With GGA-PBE, we obtain for a (100)-oriented surface of SSeSn2 (#31) (8.2 Å thick film) a CBM depth below vacuum of 4.1 eV.
With LDA, we obtain for a sheet of ZnPS3 (C2/m) (2 layers) a CBM depth below vacuum of 4.2 eV.
Calculations on the (11-20) surface of layered hexagonal AlN (P63/mmc) (6.6 Å film) with HSE06@PBE yield a CBM depth below vacuum of 2.5 eV. As measured, AlN (P63mc) has an electron affinity of 1.9 eV.
Calculations on a sheet of O1-NiO2 (1L) with rev-vdW-DF2 yield a CBM depth below vacuum of 7.2 eV.